Calculated properties

crystal, system, method, remark, result
GaF3 + SiCl4 → GaClF2 + SiCl3F (gas-phase ligand exchange), -, ωB97M-V//ωB97X-D3(BJ), not checked against measurements, ΔH_r(T = 298 K) -86.5 kJ mol⁻¹; reaction Gibbs energy Δ_rG at 100 °C and 1 bar -94.1 kJ mol⁻¹; reaction Gibbs energy Δ_rG at 200 °C and 1 bar -96.1 kJ mol⁻¹; reaction Gibbs energy Δ_rG at 300 °C and 1 bar -98.0 kJ mol⁻¹; reaction Gibbs energy Δ_rG at 400 °C and 1 bar -100.0 kJ mol⁻¹
insertion MoO2Cl2(g) + GeH2(g) → MoO2(GeH2Cl)Cl(g), -, PW6B95-D3(BJ)//ωB97X-D3(BJ), the same calculation in ωB97M-V missed its lab check on transition metals' reaction enthalpies, ΔH_r(T = 298 K) -131.9 kJ mol⁻¹
TaHI4 + SiH4 → TaH2I3 + SiH3I (gas-phase ligand exchange), -, r2SCAN-D4//ωB97X-D3(BJ), not checked against measurements, ΔH_r(T = 298 K) 59.3 kJ mol⁻¹
the gas-phase ligand exchange MgCp2 + AlH3 → MgHCp + AlH2Cp, -, PBE0-D3(BJ)//ωB97X-D3(BJ), not checked against measurements, ΔH_r(T = 298 K) 50.7 kJ mol⁻¹
gas-phase conversion of MoI4 to Mo(SiHCl2)I3 via silylation by SiH2Cl2 with release of HI, -, r2SCAN-D4//ωB97X-D3(BJ), not checked against measurements, ΔH_r(T = 298 K) 99.8 kJ mol⁻¹
gas-phase conversion of MoF6 to Mo(SiCl3)F5 via silylation by Si2Cl6 with release of SiCl3F, -, PW6B95-D3(BJ)//ωB97X-D3(BJ), not checked against measurements, ΔH_r(T = 298 K) -60.7 kJ mol⁻¹
gas-phase formation of SiCl(OCH3)3 and CH4 from SiCl(CH3)(OCH3)2 and CH3OH by protonolysis, -, ωB97M-V//ωB97X-D3(BJ), -, ΔH_r(T = 298 K) -110.1 kJ mol⁻¹; reaction Gibbs energy Δ_rG at 100 °C and 1 bar -96.0 kJ mol⁻¹; reaction Gibbs energy Δ_rG at 200 °C and 1 bar -91.5 kJ mol⁻¹; reaction Gibbs energy Δ_rG at 300 °C and 1 bar -86.8 kJ mol⁻¹; reaction Gibbs energy Δ_rG at 400 °C and 1 bar -82.0 kJ mol⁻¹
gas-phase formation of SiH(CH3)2(SCH3) and CH4 from SiH(CH3)3 and CH3SH by protonolysis, -, PBE0-D3(BJ)//ωB97X-D3(BJ), -, ΔH_r(T = 298 K) -65.3 kJ mol⁻¹
BHCl2 + SiH4 → BH2Cl + SiH3Cl (gas-phase ligand exchange), -, PW6B95-D3(BJ)//ωB97X-D3(BJ), not checked against measurements, ΔH_r(T = 298 K) 4.5 kJ mol⁻¹
gas-phase formation of Ti(OH)2Br2 and HBr from Ti(OH)Br3 and H2O by protonolysis, -, r2SCAN-D4//ωB97X-D3(BJ), the same calculation in ωB97M-V missed its lab check on transition metals' reaction enthalpies, ΔH_r(T = 298 K) 13.9 kJ mol⁻¹
gas-phase oxidative addition of Cl2 to Ni(CO)3 to form NiCl2(CO)3, -, PW6B95-D3(BJ)//ωB97X-D3(BJ), the same calculation in ωB97M-V missed its lab check on transition metals' reaction enthalpies, ΔH_r(T = 298 K) -177.6 kJ mol⁻¹
the gas-phase protolysis GeCl4 + CH3C(O)OH → GeCl3OC(CH3)(O) + HCl, -, PW6B95-D3(BJ)//ωB97X-D3(BJ), -, ΔH_r(T = 298 K) 31.4 kJ mol⁻¹
ScCl3 + In(CH3)3 → Sc(CH3)Cl2 + In(CH3)2Cl (gas-phase ligand exchange), -, PW6B95-D3(BJ)//ωB97X-D3(BJ), not checked against measurements, ΔH_r(T = 298 K) 53.1 kJ mol⁻¹
SnH3Cl + SiH4 → SnH4 + SiH3Cl (gas-phase ligand exchange), -, CCSD(T)//ωB97X-D3(BJ), not checked against measurements, ΔH_r(T = 298 K) -1.0 kJ mol⁻¹
the gas-phase oxidative addition Rh(hfac)(CO)2 + SiH2Cl2 → RhH(SiHCl2)(hfac)(CO)2, hfac: hexafluoroacetylacetonate, PBE0-D3(BJ)//ωB97X-D3(BJ), the same calculation in ωB97M-V missed its lab check on transition metals' reaction enthalpies, ΔH_r(T = 298 K) -9.2 kJ mol⁻¹
gas-phase reaction Mo(MeCp)(CO)(NO) + Si(OH)(CH3)(OSiH3)2 → MoH(OSi(CH3)(OSiH3)2)(MeCp)(CO)(NO), second reactant: a molecular model of a silanol beside a methyl; surface modeled: a low-k organosilicate, PW6B95-D3(BJ)//ωB97X-D3(BJ), not checked against measurements; the path may end in a higher isomer of the product, ΔH_r(T = 298 K) -125.6 kJ mol⁻¹
protolysis reaction HfI4(g) + (CH3)2NNH2(g) → Hf(CH3N(CH3)NH)I3(g) + HI(g), -, r2SCAN-D4//ωB97X-D3(BJ), the same calculation in ωB97M-V missed its lab check on transition metals' reaction enthalpies, ΔH_r(T = 298 K) -3.5 kJ mol⁻¹
"gas-phase reaction Ru(CH2CHCHCH2)(C6H5C2H5) + NH2 ⟶ Ru(cyclo[C(CH2CH2)CHCHCHCHCH])(CH2CHCHCH2) + NH3, an abstraction", PhEt: ethylbenzene, ωB97M-V//ωB97X-D3(BJ), this method missed its lab check on transition metals' reaction enthalpies, ΔH_r(T = 298 K) -25.0 kJ mol⁻¹; reaction Gibbs energy Δ_rG at 100 °C and 1 bar -26.3 kJ mol⁻¹; reaction Gibbs energy Δ_rG at 200 °C and 1 bar -27.0 kJ mol⁻¹; reaction Gibbs energy Δ_rG at 300 °C and 1 bar -27.9 kJ mol⁻¹; reaction Gibbs energy Δ_rG at 400 °C and 1 bar -28.8 kJ mol⁻¹
gas-phase abstraction Ti(N(CH3)2)2Cl2 + OH → Ti(CH3NCH2)(N(CH3)2)Cl2 + H2O, -, PBE0-D3(BJ)//ωB97X-D3(BJ), the same calculation in ωB97M-V missed its lab check on transition metals' reaction enthalpies, ΔH_r(T = 298 K) -153.8 kJ mol⁻¹
the gas-phase protolysis InCp + PH3 → In(PH2) + CpH, -, CCSD(T)//ωB97X-D3(BJ), -, ΔH_r(T = 298 K) 112.3 kJ mol⁻¹
TaH3Br2 + SiH4 → TaH4Br + SiH3Br (gas-phase ligand exchange), -, PW6B95-D3(BJ)//ωB97X-D3(BJ), not checked against measurements, ΔH_r(T = 298 K) 124.3 kJ mol⁻¹
InCl3 + SiF4 → InCl2F + SiClF3 (gas-phase ligand exchange), -, ωB97M-V//ωB97X-D3(BJ), not checked against measurements, ΔH_r(T = 298 K) 108.3 kJ mol⁻¹; reaction Gibbs energy Δ_rG at 100 °C and 1 bar 99.2 kJ mol⁻¹; reaction Gibbs energy Δ_rG at 200 °C and 1 bar 96.6 kJ mol⁻¹; reaction Gibbs energy Δ_rG at 300 °C and 1 bar 93.9 kJ mol⁻¹; reaction Gibbs energy Δ_rG at 400 °C and 1 bar 91.2 kJ mol⁻¹
gas-phase conversion of IrCl3 to Ir(SiHCl2)Cl2 via silylation by SiH2Cl2 with release of HCl, -, CCSD(T)//ωB97X-D3(BJ), not checked against measurements; a large T1 diagnostic; strong spin-orbit coupling is left out, ΔH_r(T = 298 K) -91.1 kJ mol⁻¹
gas-phase formation of GeCl3OOH and HCl from GeCl4 and H2O2 by protonolysis, -, r2SCAN-D4//ωB97X-D3(BJ), -, ΔH_r(T = 298 K) 24.4 kJ mol⁻¹
gas-phase formation of Nb(CH3CH2O)F4 and HF from NbF5 and CH3CH2OH by protonolysis, -, PW6B95-D3(BJ)//ωB97X-D3(BJ), the same calculation in ωB97M-V missed its lab check on transition metals' reaction enthalpies, ΔH_r(T = 298 K) -2.7 kJ mol⁻¹
the gas-phase oxidative addition NbHCp2 + SiH2Cl2 → NbH2(SiHCl2)Cp2, -, PW6B95-D3(BJ)//ωB97X-D3(BJ), the same calculation in ωB97M-V missed its lab check on transition metals' reaction enthalpies, ΔH_r(T = 298 K) -176.5 kJ mol⁻¹
the gas-phase abstraction Al(C2H5)3 + Cl → Al(CH3CH)(C2H5)2 + HCl, -, PW6B95-D3(BJ)//ωB97X-D3(BJ), -, ΔH_r(T = 298 K) -47.3 kJ mol⁻¹
the gas-phase abstraction Pt(MeCp)(CH3)3 + O → Pt(cyclo[C(CH2)CHCHCHCH])(CH3)3 + OH, -, PW6B95-D3(BJ)//ωB97X-D3(BJ), the same calculation in ωB97M-V missed its lab check on transition metals' reaction enthalpies, ΔH_r(T = 298 K) -48.9 kJ mol⁻¹
gas-phase formation of TiH4 and HF from TiH3F and H2 by protonolysis, -, r2SCAN-D4//ωB97X-D3(BJ), the same calculation in ωB97M-V missed its lab check on transition metals' reaction enthalpies, ΔH_r(T = 298 K) 250.5 kJ mol⁻¹
gas-phase abstraction Mo(PhMe)2 + CH3 → Mo(cyclo[C(CH2)CHCHCHCHCH])(PhMe) + CH4, -, PBE0-D3(BJ)//ωB97X-D3(BJ), the same calculation in ωB97M-V missed its lab check on transition metals' reaction enthalpies, ΔH_r(T = 298 K) -70.9 kJ mol⁻¹
insertion CuI(g) + SiF2(g) → Cu(SiF2I)(g), -, PW6B95-D3(BJ)//ωB97X-D3(BJ), "the same calculation in ωB97M-V missed its lab check on transition metals' reaction enthalpies; a species has a lower, rearranged form", ΔH_r(T = 298 K) -114.6 kJ mol⁻¹
gas-phase protolysis of SiH2(N(CH3)2)(OH) with H2O to SiH(N(CH3)2)(OH)2 + H2, -, ωB97M-V//ωB97X-D3(BJ), -, ΔH_r(T = 298 K) -108.3 kJ mol⁻¹; reaction Gibbs energy Δ_rG at 100 °C and 1 bar -96.6 kJ mol⁻¹; reaction Gibbs energy Δ_rG at 200 °C and 1 bar -93.9 kJ mol⁻¹; reaction Gibbs energy Δ_rG at 300 °C and 1 bar -91.5 kJ mol⁻¹; reaction Gibbs energy Δ_rG at 400 °C and 1 bar -89.3 kJ mol⁻¹